DFT results

the (100) cubic Ga₈SbAs₇ surface [F-43m] (outermost layer a half-occupied layer of Ga, subsurface 4 As and, on the other side, outermost layer a half-occupied layer of Ga, subsurface SbAs₃) was studied in r2SCAN, where its γ_avg equals 1.00 J/m2 and its average tensile surface stress (τ11 + τ22)/2 equals 0.4 N/m.

Within r2SCAN, the (10-10) hexagonal GaLiGe surface [P6₃mc] (outermost layer 2 Li, subsurface GaGe and, on the other side, outermost layer GaGe, subsurface GaGe) is found to have a γ_avg of 0.90 J/m2 and an average tensile surface stress (τ11 + τ22)/2 of 0.9 N/m.

The (101) surface of YNi6Si6 [P-4b2] (ending in 2 Y over Ni3Si3 and, on the other side, ending in NiSi2 over Ni2Si) was studied in r2SCAN, where its γ_avg equals 1.92 J/m2 and its average tensile surface stress (τ11 + τ22)/2 equals 0.9 N/m.

the (101) orthorhombic Zn₂Ho surface [Imma] (outermost layer Ho, subsurface Ho and, on the other side, outermost layer 2 Zn, subsurface 2 Zn) was studied in r2SCAN, where its γ_avg equals 1.51 J/m2 and its average tensile surface stress (τ11 + τ22)/2 equals 0.2 N/m.

Within r2SCAN, the (0001) rhombohedral Y₈GeP₃S₄ surface [R-3m] (outermost layer a half-occupied layer of S, subsurface 4 Y) is found to have a γ_avg of 1.33 J/m2 and an average tensile surface stress (τ11 + τ22)/2 of -0.3 N/m.

Within r²SCAN+rVV10, the (10-14) rhombohedral CdMgTeSe surface [R3m] (outermost layer Cd, subsurface Te and, on the other side, outermost layer Mg, subsurface Se) is found to have a γ_avg of 0.58 J/m2 and an average tensile surface stress (τ11 + τ22)/2 of 0.6 N/m.

the (001) monoclinic Al₂Cu₂TeSe₃ surface [C2] (outermost layer Cu, subsurface Te and, on the other side, outermost layer Se, subsurface Al) was studied in r2SCAN, where its γ_avg equals 0.42 J/m2 and its average tensile surface stress (τ11 + τ22)/2 equals 0.3 N/m.

the (011) orthorhombic Al₂ZnPt₂NiZr₃ surface [Amm2] (outermost layer Zn, subsurface ZrNiAl and, on the other side, outermost layer Pt, subsurface Zr) was studied in r2SCAN, where its γ_avg equals 2.02 J/m2 and its average tensile surface stress (τ11 + τ22)/2 equals 0.4 N/m.

the (001) monoclinic dicopper tin trisulfide surface [Cc] (outermost layer 2 S, subsurface S and, on the other side, outermost layer 2 Cu, subsurface Sn) was studied in r2SCAN, where its γ_avg equals 0.33 J/m2 and its average tensile surface stress (τ11 + τ22)/2 equals 0.6 N/m.

Within r2SCAN, the (0001) hexagonal Rh₃DyB₂ surface [P6/mmm] (outermost layer 3 Rh, subsurface DyB₂ and, on the other side, outermost layer DyB₂, subsurface 3 Rh) is found to have a γ_avg of 2.21 J/m2 and an average tensile surface stress (τ11 + τ22)/2 of 1.9 N/m.

The (101) surface of BaSrZn [I4mm] (ending in Zn over Ba and, on the other side, ending in Sr over Ba) was studied in r2SCAN, where its γ_avg equals 0.57 J/m2 and its average tensile surface stress (τ11 + τ22)/2 equals 0.1 N/m.

Within r2SCAN, the (001) monoclinic RhCo₃Zr₄ surface [Pm] (outermost layer Rh, subsurface Zr and, on the other side, outermost layer Co, subsurface Zr) is found to have a γ_avg of 1.90 J/m2 and an average tensile surface stress (τ11 + τ22)/2 of 2.0 N/m.

the (110) tetragonal In₄CuAg₃Te₈ surface [P-4] (outermost layer AgCuIn₂Te₄, subsurface Te and, on the other side, outermost layer Te, subsurface Ag₂In₂Te₂) was studied in r²SCAN+rVV10, where its γ_avg equals 0.40 J/m2 and its average tensile surface stress (τ11 + τ22)/2 equals 0.5 N/m.

the (100) tetragonal Al₄CoFe₃ surface [P4/mmm] (outermost layer 4 Al, subsurface Fe₃Co and, on the other side, outermost layer Fe₃Co, subsurface 4 Al) was studied in r2SCAN, where its γ_avg equals 2.60 J/m2 and its average tensile surface stress (τ11 + τ22)/2 equals 1.4 N/m.

the (10-11) hexagonal GaTaTiC surface [P6₃mc] (outermost layer a half-occupied layer of C, subsurface Ga and Ti and, on the other side, outermost layer a half-occupied layer of C, subsurface Ga and Ta) was studied in r2SCAN, where its γ_avg equals 2.40 J/m2 and its average tensile surface stress (τ11 + τ22)/2 equals 1.5 N/m.

the (01-120) rhombohedral Cd₄MgS₅ surface [R3m] (outermost layer Cd4MgS5, subsurface Cd4MgS5) was studied in r²SCAN+rVV10, where its γ_avg equals 0.62 J/m2 and its average tensile surface stress (τ11 + τ22)/2 equals 0.1 N/m.

Within r2SCAN, the (001) orthorhombic Zn₄Ag₃Mg surface [Immm] (outermost layer AgZn, subsurface 2 Zn and, on the other side, outermost layer MgAg, subsurface AgZn) is found to have a γ_avg of 0.96 J/m2 and an average tensile surface stress (τ11 + τ22)/2 of 0.9 N/m.

the (011) orthorhombic FeMoWB₂ surface [Imm2] (outermost layer MoB, subsurface WB and, on the other side, outermost layer Fe, subsurface WB) was studied in r2SCAN, where its γ_avg equals 3.45 J/m2 and its average tensile surface stress (τ11 + τ22)/2 equals 2.7 N/m.

the (311) C15 Ir₂Tm surface (outermost layer Tm, subsurface 3 Ir and, on the other side, outermost layer Ir, subsurface Tm) was studied in r2SCAN, where its γ_avg equals 2.21 J/m2 and its average tensile surface stress (τ11 + τ22)/2 equals 2.7 N/m.

the (001) tetragonal CdCuAgSiTe₄ surface [I-4] (outermost layer a half-occupied layer of AgCu, subsurface 2 Te) was studied in r²SCAN+rVV10, where its γ_avg equals 0.52 J/m2 and its average tensile surface stress (τ11 + τ22)/2 equals 0.2 N/m.

the (01-12) rhombohedral ZnHg₄Te₅ surface [R3m] (outermost layer a half-occupied layer of Hg, subsurface Te, Hg, Te, Hg, Te, Hg and Te and, on the other side, outermost layer a half-occupied layer of Hg, subsurface Te and Zn) was studied in r²SCAN+rVV10, where its γ_avg equals 0.44 J/m2 and its average tensile surface stress (τ11 + τ22)/2 equals 0.2 N/m.

Within r2SCAN, the (01-12) rhombohedral CuGeAsS surface [R3m] (outermost layer AsS, subsurface Ge and, on the other side, outermost layer Cu, subsurface Ge) is found to have a γ_avg of 0.65 J/m2 and an average tensile surface stress (τ11 + τ22)/2 of 1.0 N/m.

the (100) cubic CdPr surface [Pm-3m] (outermost layer Pr, subsurface Cd and, on the other side, outermost layer Cd, subsurface Pr) was studied in r2SCAN, where its γ_avg equals 1.03 J/m2 and its average tensile surface stress (τ11 + τ22)/2 equals 0.9 N/m.

Within r2SCAN, the (110) monoclinic Co₃YBa₄O₁₂ surface [C2/m] (outermost layer Ba, subsurface O and, on the other side, outermost layer Y, subsurface Ba) is found to have a γ_avg of 1.16 J/m2 and an average tensile surface stress (τ11 + τ22)/2 of 1.2 N/m.